{"compound": "amorphous SiO2 surface with an OH density of 4.1 nm⁻²", "system": "bis(ethylcyclopentadienyl)ruthenium adsorbed on a full inhibitor layer of phenylphosphonic acid (bound by PhPO3H2 + OH* → PC6H6O3* + H2O; 3.4 per nm²), surface cell area 1.45 nm²", "method": "r2SCAN+rVV10", "remark": "not checked against measurements; one patch of a glass that a learned potential made; the slab has a lower form", "E_ads of the molecule (negative = bound) [eV]": -0.68}
{"compound": "clean TiN(100) surface", "system": "dicarbonyl(cyclopentadienyl)(ethyl)ruthenium adsorbed on a full inhibitor layer of butanethiol (bound by BuSH → C4H9S* + ½ H2; 5.6 per nm²), surface cell area 1.78 nm²", "method": "rev-vdW-DF2//r2SCAN+rVV10", "remark": "not checked against measurements; its electronic state is in doubt; the reference layer relaxed to a lower form", "E_ads of the molecule (negative = bound) [eV]": -0.32}
{"compound": "amorphous HfO2 surface with an OH density of 6.7 nm⁻²", "system": "reaction [C6H6N]* + InMe3 → Me* + [C6H6N]InMe2 (InMe3 = trimethylindium) at a full inhibitor layer of aniline (bound by aniline + OH* → C6H6N* + H2O; 4.2 per nm²), surface cell area 1.19 nm²", "method": "r2SCAN+rVV10", "remark": "one patch of a glass that a learned potential made", "q_Bader of the reacting Hf atom at the transition state [e]": 2.62, "q_Bader of the reacting N atom at the transition state [e]": -1.28, "q_Bader of the reacting In atom at the transition state [e]": 1.35, "q_Bader of the reacting C atom at the transition state [e]": -0.45}
{"compound": "wurtzite-structure (B4) CoO(0001) with 5.7 bridging OH per nm², standing in for the native oxide of cobalt", "system": "reaction Ru(EtCp)2 → C14H17Ru* + H* (by C-H scission, and then H2O leaves to the gas; Ru(EtCp)2 = bis(ethylcyclopentadienyl)ruthenium) at a full inhibitor layer of (dimethylamino)trimethylsilane (bound by SiMe3(NMe2) + H* → SiC3H9* + C2H7N; 2.8 per nm²), less one molecule per cell,, at a gas pressure of 10 Pa, in a 1.40 nm² simulation cell", "method": "transition-state theory on optB88-vdW//r2SCAN+rVV10", "remark": "not checked against measurements; this method nearly closes the oxide's gap; with estimated vibrations", "log10(net TOF / s⁻¹) at 150 °C, without competing reactions": 1.8, "log10(net TOF / s⁻¹) at 250 °C, without competing reactions": 1.3, "log10(net TOF / s⁻¹) at 350 °C, without competing reactions": 0.8}